Simulation summary

hafnium tin oxide Hf3Sn2O10 (R-3m) / DFT (r2SCAN) / hole mass (harmonic mean over directions) 1.017 m_e
SrSnO3 (Imma), -1% biaxial strain in the (100) plane / LMBJ / hole mass (harmonic mean over directions) 1.849 m_e
BaAu2O2 (I41/amd) / rSCAN / hole mass (harmonic mean over directions) 0.463 m_e
scandium indium telluride ScInTe3 (Cmc21) / r2SCAN+D3(BJ) / hole mass (harmonic mean over directions) 0.403 m_e
Pb2SnTiO6 (P4mm) / DFT (PBEsol) / hole mass (harmonic mean over directions) 0.588 m_e / shear modulus (Hill average) 53.73 GPa / Young's modulus (Hill average) 140.6 GPa / energy relative to the Fm-3m structure -17.04 meV/atom / Poisson's ratio (Hill average) 0.308
Mg3Zn3SeTe5 (P3m1) / DFT-LDA / hole mass (harmonic mean over directions) 0.337 m_e
CdF2 (Pnma) / DFT (r2SCAN) (remark: doubtful) / hole mass (harmonic mean over directions) 5.352 m_e
lead tin magnesium telluride PbSnMgTe3 (C2/c), C2 order with 71% unlike pairs / AK13 / hole mass (harmonic mean over directions) 0.144 m_e
yttrium aluminum nitride YAlN2 (C2/m) / DFT (r2SCAN) / hole mass (harmonic mean over directions) 0.421 m_e
C8H5ClN4 (P-1), at 3 GPa / rVV10 (remark: doubtful: two programs disagree under rVV10) / hole mass (harmonic mean over directions) 1.597 m_e
cesium sodium niobium oxide CsNa2NbO4 (I-42m) / DFT (r2SCAN) (remark: doubtful) / hole mass (harmonic mean over directions) 2.507 m_e
CaCdPH (P63mc), -1% biaxial strain in the (0001) plane / DFT-LDA / hole mass (harmonic mean over directions) 0.508 m_e